First-principles data

Formula & Symmetry & System & Theory & Remark & Hole mass (harmonic mean over directions) [m_e] \\
\hline
Zn2HgSnTe2Se2 & P1, #1 & - & DFT (PBEsol) & - & 0.518 \\
hexagonal WO3 & P6/mmm & +2.25% shear strain between [1-100] and [0001] & DFT (PBEsol) & doubtful & 1.864 \\
YSeCl & Pmmn & - & vdW-DF-C09 & doubtful & 0.658 \\
lithium metastannate & Cmc21, #36 & - & mBJ & - & 2.027 \\
KInP2S7 & C2 & at 2 GPa & DFT-LDA & - & 0.960 \\
RhLiSe2 & P-3m1, #164 & at 4 GPa & DFT (PBEsol) & doubtful: the gap is so narrow that the bands may be inverted & 0.415 \\
LiCuPb2Cl6 & R3 & - & MS1 & doubtful & 4.848 \\
C10H7F2N3O & P-1, #2 & at 2 GPa & HSE03 & doubtful & 1.907 \\
PdHf2S6 & P-1, #2 & - & rev-vdW-DF2 & doubtful: two programs disagree under rev-vdW-DF2 & 1.075 \\
C6H7N3O3 & P21/c, #14 & +0.8% biaxial strain in the (001) plane & N12 & doubtful & 5.629 \\
SiF4 & C2/c & - & DFT (r2SCAN) & doubtful & 6.789 \\
gamma-glycine (C2H5NO2) & - & at 4 GPa & r2SCAN+D3(BJ) & doubtful & 3.180 \\
bismuth orthoniobate & Cmc21, #36 & +2% uniaxial strain along [010] & LAK & - & 1.530 \\
AlNi2Hf2As & I-42d, #122 & - & DFT (PBEsol) & - & 0.507 \\
Cu2MgGeSe4 & I-42m, #121 & - & DFT (r2SCAN) & - & 0.254 \\
C22H12S2 & P21, #4 & at 4 GPa & SCC-DFTB+LJ (tight binding) & - & 3.848 \\